Simulation summary

crystal	symmetry	case	theory	remark	result
zincblende SiGe(110)	-	film thickness: 6.0 Å, termination: H	PBE	-	ionization potential 4.75 eV
CuMnAs	P4/nmm	(100) surface, 8.9 Å film	PBEsol	not the ground state	surface energy γ 1.14 J m⁻²
SrZn2Sb2	P-3m1	-	PET-OMat-S (machine-learned potential)	-	ΔH_f -0.47 eV/atom
zinc thiogallate	R-3m	freestanding sheet, 2-layer stack	LDA	-	ionization potential 5.27 eV
HfTiAs2Br2	Pm	-	rVV10	-	m_e* 1.09 m_0
CoNi3Si2	P21/m	-	LDA	doubtful: it includes the strain energy of another functional's geometry	ΔH_f -0.62 eV/atom
orthorhombic tantalum(V) nitride(001)	-	10.3-Å-thick slab	PBE	-	average nearest-neighbor distance 1.960 Å; slab thickness d between the centres of the outermost atoms 9.165 Å; shortest nearest-neighbor distance 1.859 Å
Hg2SSe	P3m1	(11-20) surface, 8.7 Å film	PBEsol+D3	-	calculated E_g 1.11 eV